DFT results

* MgHg3SeTe3 (space group R3m, #160): PET-MAD-S 1.6 (machine-learned potential) C44 10.28 GPa, VRH Poisson's ratio 0.368, aggregate compressional wave velocity V_P 2.880 km/s, transverse elastic wave velocity in the polycrystal 1.316 km/s, θ_D^el 137.3 K
* Zn2InPN4 (space group I-4, #82): PET-OMAD-S (machine-learned potential) C44 102.5 GPa, VRH Poisson's ratio 0.309, aggregate compressional wave velocity V_P 6.696 km/s, transverse elastic wave velocity in the polycrystal 3.519 km/s, θ_D^el 518.8 K
* Sc2PdAg (space group P4/mmm, #123): MACE-MPA-0 (machine-learned potential) C44 35.60 GPa, VRH Poisson's ratio 0.337, aggregate compressional wave velocity V_P 4.237 km/s, transverse elastic wave velocity in the polycrystal 2.103 km/s, θ_D^el 262.0 K
* Rb3RhF6 (space group R-3, #148): DFT-PBEsol C44 9.10 GPa, ω_max(Γ) of the simulation cell 522.6 cm⁻¹, VRH Poisson's ratio 0.414, aggregate compressional wave velocity V_P 3.130 km/s, transverse elastic wave velocity in the polycrystal 1.198 km/s, θ_D^el 152.8 K
* RuNiAl2 (space group Fm-3m, #225): DFT (r2SCAN) C44 128.6 GPa, VRH Poisson's ratio 0.286, aggregate compressional wave velocity V_P 6.856 km/s, transverse elastic wave velocity in the polycrystal 3.755 km/s, θ_D^el 536.9 K
* Ir4Bi4TeSe3 (space group R3, #146): PET-OMAD-S (machine-learned potential) C44 76.21 GPa, VRH Poisson's ratio 0.264, aggregate compressional wave velocity V_P 4.143 km/s, transverse elastic wave velocity in the polycrystal 2.345 km/s, θ_D^el 279.4 K
* SrNiTeO6 (space group P312, #149): SevenNet-0+D3(BJ) (machine-learned potential) C44 34.84 GPa, VRH Poisson's ratio 0.331, aggregate compressional wave velocity V_P 5.124 km/s, transverse elastic wave velocity in the polycrystal 2.577 km/s, θ_D^el 362.6 K
* LaTi2PdIr (space group I4mm): MACE-MPA-0 (machine-learned potential) C44 12.36 GPa, VRH Poisson's ratio 0.426, aggregate compressional wave velocity V_P 3.830 km/s, transverse elastic wave velocity in the polycrystal 1.379 km/s, θ_D^el 169.7 K